Simulation summary

AgLaSb2O5 (P2/c) by the learned potential PET-MAD, at its own relaxed structure and not DFT's => volume after relaxation with a machine learning potential 15.47 Å³ per atom, MLIP formation energy (MLIP-relaxed structures) -1.865 eV atom⁻¹, energy relative to competing phases from a machine-learning potential at its own optimized geometries 123 meV/atom
Pt3Sb2 (Ibam) by the learned potential PET-MAD, at its own relaxed structure and not DFT's => volume after relaxation with a machine learning potential 19.44 Å³ per atom, MLIP formation energy (MLIP-relaxed structures) -0.362 eV atom⁻¹, energy relative to competing phases from a machine-learning potential at its own optimized geometries 40 meV/atom
SrGeN2 (Cmcm) by the learned potential PET-MAD, at its own relaxed structure and not DFT's => volume after relaxation with a machine learning potential 13.82 Å³ per atom, MLIP formation energy (MLIP-relaxed structures) -0.660 eV atom⁻¹, energy relative to competing phases from a machine-learning potential at its own optimized geometries 83 meV/atom
Ga4Al2O5 (C2/c) by the learned potential PET-MAD, at its own relaxed structure and not DFT's => volume after relaxation with a machine learning potential 12.69 Å³ per atom, MLIP formation energy (MLIP-relaxed structures) -2.072 eV atom⁻¹, energy relative to competing phases from a machine-learning potential at its own optimized geometries 65 meV/atom